DFT results

crystal; case; functional; remark; ²H quadrupolar coupling constant (C_Q) [MHz]; EFG asymmetry parameter η
amorphous In-Zn mixed oxide with a molar In-to-Zn ratio of 5:1; "H atom (neighbours In at 1.89 Å (which has 4 O), In at 1.98 Å (6 O); nearest O at 2.41 and 2.48 Å) at interstitial H (charge -1; as H on metal; nearest metals In at 1.9 Å, In at 2.0 Å, In at 2.9 Å, Zn at 3.1 Å and Zn at 3.4 Å)"; r2SCAN meta-GGA; "such values missed their lab check, which had only other elements; a learned potential made the glass; usually not the lowest form at this charge"; 0.032; 0.82